amorphous Si36N22C28H54 (SiCN:H, [H] = 39 at.%), one Kr atom, at the migration bottleneck of one glass model, centred 2 Å from the nearest atom before gas insertion, tightest contact 2.26 Å from guest Kr to host H
functional: transition-state theory on r2SCAN+rVV10
remark: not checked against measurements; the glass is a bond-switching model; uncertain by an order of magnitude or more; a real film may be far more permeable
common logarithm of that cell's permeation coefficient in mol/(m s Pa) for a dilute gas at 25 °C: -30.1
common logarithm of that cell's permeation coefficient in mol/(m s Pa) for a dilute gas at 200 °C: -24.3
common logarithm of that cell's permeation coefficient in mol/(m s Pa) for a dilute gas at 400 °C: -21.3

BPSG with an atomic ratio B:P:Si = 3:2:14 (modeled as Si28B6P4O75), one triplet O2 molecule
functional: transition-state theory on r2SCAN on r2SCAN+rVV10 geometries
remark: not checked against measurements; the glass is a bond-switching model; the search can miss sites where the gas takes an electron or reacts; uncertain by an order of magnitude or more; a real film may be far more permeable
log10 permeability in mol/(m s Pa) at 25 °C (dilute-gas limit, median of 5 cells): -27.8
log10 permeability in mol/(m s Pa) at 200 °C (dilute-gas limit, median of 5 cells): -23.1
log10 permeability in mol/(m s Pa) at 400 °C (dilute-gas limit, median of 5 cells): -20.6
log10 permeability in mol/(m s Pa) at 900 °C (dilute-gas limit, median of 5 cells): -18.0

amorphous carbon-doped silicon oxide (SiCOH) with a methyl/Si molar ratio of two thirds (represented by Si27C18O45H54), one CO2 molecule
functional: transition-state theory on r2SCAN on r2SCAN+rVV10 geometries
remark: not checked against measurements; the glass is a bond-switching model; uncertain by an order of magnitude or more; a real film may be far more permeable; in some cells one of the path's saddles is unconfirmed, so the barrier may be too low, or a lower path may be missing, or what the saddle joins is unconfirmed, or the top is approximate, as no saddle converged
log10 permeability in mol/(m s Pa) at 25 °C (dilute-gas limit, median of 5 cells): -20.2
log10 permeability in mol/(m s Pa) at 200 °C (dilute-gas limit, median of 5 cells): -18.3
log10 permeability in mol/(m s Pa) at 400 °C (dilute-gas limit, median of 5 cells): -17.2

amorphous SiO2, one H2O molecule, at one cell's bottleneck, centred 2.48 Å from the nearest atom of the undisturbed glass, closest contact H to O 1.86 Å
functional: transition-state theory on r2SCAN+rVV10
remark: this method missed its lab check on average over such films; a learned potential made the glass; the gas only turns or shifts at the saddle; the barrier is only a lower bound for its path; one of the path's saddles is unconfirmed, so the barrier may be too low; the top is approximate, as no saddle converged; uncertain by an order of magnitude or more; a real film may be far more permeable
common logarithm of that cell's permeation coefficient in mol/(m s Pa) for a dilute gas at 200 °C: -13.2
common logarithm of that cell's permeation coefficient in mol/(m s Pa) for a dilute gas at 400 °C: -13.6
common logarithm of that cell's permeation coefficient in mol/(m s Pa) for a dilute gas at 900 °C: -13.8

amorphous silicon nitride with 20 at.% incorporated H (SiN:H, simulated as Si44N62H26), one triplet O2 molecule
functional: transition-state theory on r2SCAN+rVV10
remark: not checked against measurements; the glass is a bond-switching model; the search can miss sites where the gas takes an electron or reacts; for the intact gas, which may also react with the glass; may be too low, as a cell with no path isn't counted; uncertain by an order of magnitude or more; a real film may be far more permeable; in some cells the gas is partly an ion, which semilocal DFT favours, or some of the gas's spin passes to the glass
log10 permeability in mol/(m s Pa) at 25 °C (dilute-gas limit, median of 4 cells): -47.8
log10 permeability in mol/(m s Pa) at 200 °C (dilute-gas limit, median of 4 cells): -35.9
log10 permeability in mol/(m s Pa) at 400 °C (dilute-gas limit, median of 4 cells): -29.9

organosilicate glass (SiCOH) with one methyl group to each Si (modelled as Si22C22O33H66), one CO2 molecule
functional: transition-state theory on rev-vdW-DF2 on r2SCAN+rVV10 geometries
remark: not checked against measurements; the glass is a bond-switching model; uncertain by an order of magnitude or more; a real film may be far more permeable; in some cells a lower path may be missing, or one of the path's saddles is unconfirmed, so the barrier may be too low, or the gas only turns or shifts at the saddle
log10 permeability in mol/(m s Pa) at 25 °C (dilute-gas limit, median of 5 cells): -18.1
log10 permeability in mol/(m s Pa) at 200 °C (dilute-gas limit, median of 5 cells): -16.9
log10 permeability in mol/(m s Pa) at 400 °C (dilute-gas limit, median of 5 cells): -16.3

P2O5-SiO2 glass with an atomic ratio Si:P of 8:1 (model composition Si32P4O74), one N2 molecule
functional: transition-state theory on PBE0-D3(BJ) on r2SCAN+rVV10 geometries
remark: not checked against measurements; the glass is a bond-switching model; uncertain by an order of magnitude or more; a real film may be far more permeable
log10 permeability in mol/(m s Pa) at 25 °C (dilute-gas limit, median of 5 cells): -30.6
log10 permeability in mol/(m s Pa) at 200 °C (dilute-gas limit, median of 5 cells): -24.9
log10 permeability in mol/(m s Pa) at 400 °C (dilute-gas limit, median of 5 cells): -21.9
log10 permeability in mol/(m s Pa) at 900 °C (dilute-gas limit, median of 5 cells): -18.9

H-free amorphous silicon oxycarbide with 9 at.% C (Si42C10O64 model), one H2 molecule
functional: transition-state theory on rev-vdW-DF2 on r2SCAN+rVV10 geometries
remark: not checked against measurements; the glass is a bond-switching model; uncertain by an order of magnitude or more; a real film may be far more permeable
log10 permeability in mol/(m s Pa) at 25 °C (dilute-gas limit, median of 5 cells): -17.7
log10 permeability in mol/(m s Pa) at 200 °C (dilute-gas limit, median of 5 cells): -16.0
log10 permeability in mol/(m s Pa) at 400 °C (dilute-gas limit, median of 5 cells): -15.1
log10 permeability in mol/(m s Pa) at 900 °C (dilute-gas limit, median of 5 cells): -14.1